Simulation summary

Compound & Symmetry & System & Theory & Resistivity times mean free path, ρλ (mean over directions) [10⁻¹⁶ Ω m²] & Resistivity times mean free path, ρλ (in the basal plane) [10⁻¹⁶ Ω m²] & Resistivity times mean free path, ρλ (along c) [10⁻¹⁶ Ω m²] \\
\hline
CoPd & P-3m1 & 3 + 3 superlattice & PBE & 7.232 & 5.808 & 14.19 \\